First-principles data

With PBE, we obtain for TiSiC₂ (space group P4̄m2) an electron effective mass m* of 0.51 mₑ.

Calculations on K₂TaNbO₆ (space group R3m) (ε_biax = -0.75% in the (0001) plane) with PBE yield an electron effective mass m* of 0.53 mₑ.

Calculations on rhombohedral Al₄C₃ (space group R3̄m) (ε_biax = +1.2% in the (112̄0) plane) with WC yield an electron effective mass m* of 0.34 mₑ.

Calculations on LiPb₂ReO₆ (space group Fm3̄m) with PBE yield an electron effective mass m* of 0.73 mₑ.

With PBE, we obtain for BaPbTiSnO₆ (space group P4₂/mmc) an electron effective mass m* of 0.76 mₑ.

With PBE, we obtain for HfTiO₄ (space group P2₁) (remark: doubtful) an electron effective mass m* of 2.34 mₑ.

Calculations on Na₃AuI₄ (space group R3̄m) with PBE yield an electron effective mass m* of 0.29 mₑ.

Calculations on Mg₂HfZrO₆ (space group Fm3̄m) with PBE yield an electron effective mass m* of 0.24 mₑ.

With r²SCAN+D3(BJ), we obtain for Au₅HCl₄ (space group I4/mmm) (remark: doubtful: the gap is so narrow that the bands may be inverted) an electron effective mass m* of 0.50 mₑ.

Calculations on a two-dimensional structure of GeSb₂STe₃ (uniaxially strained in-plane by +1.5%, normal to a shortest lattice vector) with r2SCAN yield an electron effective mass m* of 0.17 mₑ.

Calculations on Rb₂PbCdBr₆ (space group P4/mmm) with PBEsol yield an electron effective mass m* of 0.32 mₑ.

With r²SCAN+D3(BJ), we obtain for Ca2SiCO6 (space group R32) an electron effective mass m* of 0.71 mₑ.

Calculations on TaNbO₅ (space group Pm) (ε_biax = +1.5% in the (001) plane) with TPSS (remark: doubtful) yield an electron effective mass m* of 0.44 mₑ.

Calculations on Sn9Ge3O16 (space group C222) (on the lattice of Sn9Pb3O16) with PW91 yield an electron effective mass m* of 0.34 mₑ.

With PBEsol, we obtain for MgLaLuO₄ (space group I4mm) (at p = 6 GPa) an electron effective mass m* of 0.52 mₑ.

Calculations on vacancy-ordered double perovskite Cs₂SnCl₆ with GLLB-SC yield an electron effective mass m* of 0.73 mₑ.

With PBEsol, we obtain for Cd₂Zn₆S₅Se₃ (space group P3m1) (ε_biax = +1.5% in the (112̄0) plane) an electron effective mass m* of 0.12 mₑ.

Calculations on YGaAl₂N₄ (space group P3m1) with LDA yield an electron effective mass m* of 0.25 mₑ.

With r2SCAN, we obtain for BaSrZr2O6 (space group Amm2) (remark: doubtful: the result may have an error that comes from the set-up or the analysis) an electron effective mass m* of 0.54 mₑ.

With PBE+D3(BJ), we obtain for Si5GeN8 (space group Cc) (+6.75% shear strain between [001] and [010]) an electron effective mass m* of 0.58 mₑ.

With LDA, we obtain for Mn₂SSe (space group C2/m) (uniaxially strained by +1.6% along [001], zero transverse strain) (remark: doubtful) an electron effective mass m* of 0.82 mₑ.

Calculations on a two-dimensional structure of Ge₂SeTe (in-plane strain: +3%, biaxial) with GLLB-SC yield an electron effective mass m* of 0.25 mₑ.

With LDA, we obtain for AgGaSeS (space group I2₁2₁2₁) (ε_biax = -3% in the (001) plane) an electron effective mass m* of 0.07 mₑ.

With optB88-vdW, we obtain for I-AuBr an electron effective mass m* of 0.66 mₑ.

Calculations on a two-dimensional structure of Sn₂SSe with PBEsol (remark: doubtful) yield an electron effective mass m* of 0.16 mₑ.

Calculations on ZnGaAlO4 (space group Imma) (-1.2% biaxial strain in the (001) plane) with PBE+D3(BJ) yield an electron effective mass m* of 0.30 mₑ.

With r2SCAN, we obtain for CuCrO₂ (space group C2/m) an electron effective mass m* of 0.87 mₑ.

With r²SCAN+rVV10, we obtain for SiCO₄ (space group Cmmm) an electron effective mass m* of 0.44 mₑ.

Calculations on Hf₂ZrO₆ (space group I4/mmm) with r2SCAN yield an electron effective mass m* of 1.05 mₑ.

With LDA, we obtain for SnGeC₁₄ (space group P4̄m2) (remark: doubtful) an electron effective mass m* of 0.46 mₑ.

Calculations on Al4AsSb3 (space group I-42m) (+2.4% biaxial strain in the (001) plane) with PBEsol yield an electron effective mass m* of 0.16 mₑ.

With r2SCAN, we obtain for CaLa₂S₄ (space group I4̄2d) (ε_biax = +2% in the (001) plane) (remark: doubtful: the result may have an error that comes from the set-up or the analysis) an electron effective mass m* of 0.77 mₑ.